A (001) film of WMoIrAg (about 10 Å thick (on the ordered crystal's own axes)) was studied in TM, where its workfunction equals 4.34 eV.
Within HSE06, the neutral point defect Vac_N (site 2 of 7) in Ga6AlN7 [Cm] (28-atom cell) is found to have a calculated largest spacing between adjacent energy levels near the Fermi level of 2.637 eV and a calculated HOMO-LUMO gap of 0.000 eV.
Within PBEsol, CdZnSiGeAs4 [I-4] is found to have a transverse sound velocity vt of the polycrystalline aggregate of 2.606 km s⁻¹ and a Debye temperature derived from elastic moduli of 303.2 K.
Within PBEsol, the (100) facet of Fe5Co3 [I4/mmm] (5.9 Å film) is found to have a total magnetic moment per atom of 2.30 μ_B/atom.
Within HSE06, the (100) facet of Cd4ZnSeTe4 [I-4m2] (6.7 Å film) is found to have an electron affinity χ of 3.67 eV.
Zr substituting for Ni in wolframite-type NiMoO4 [P2/c] (1 in 4) was studied in PBEsol (remark: not the ground state), where its total magnetic moment per cell equals 4 μB and its largest atomic spin magnetic moment equals 1.262 μB.
The (101) surface of Zr2N [I41/amd] (8.1 Å film) was studied in BEEF-vdW, where its electronic density of states near the Fermi level (within about 0.2 eV) equals 1.044 states/eV per atom.
Within r2SCAN, the point defect Ga_Zn in Sc4AgZn2In [R-3m] (1 in 8) is found to have a ΔE_sub of -0.52 eV.
Within r2SCAN, the (010) facet of PbCdOCl2 [P21/c] (12.0 Å film) is found to have a calculated VBM–CBM gap of 3.85 eV.
Hf2NiC [Cmcm] was studied in r2SCAN, where its electronic density of states near the Fermi level (within about 0.2 eV) equals 0.386 states/eV per atom.
Mo2As3 [C2/m] was studied in HISS, where its electronic density of states near the Fermi level (within about 0.4 eV) equals 0.220 states/eV per atom.
Within BEEF-vdW, the (100) surface of Ir3Co [Imm2] (4.0 Å film) is found to have a total magnetic moment per atom of 0.71 μ_B/atom.